We ran DFT (r2SCAN) on ordered MgS0.8Se0.2 [I4/mmm] (remark: doubtful) and found that its electron effective mass is 0.35 m_e.